formula  space group  case  functional  result
FePtPdNi  No. 25  +3.6% equibiaxial strain in (001), other strain components zero  EAM (force field)  E_strain 37.41 meV/atom; half-trace of the in-plane stress tensor (compression negative) 12.06 GPa
ordered Ge0.25Si0.75O2  No. 81  ε_[100] = +1%, uniaxial  DFT (PBEsol)  E_strain 0.079 meV/atom; uniaxial stress σ (positive in tension) 0.574 GPa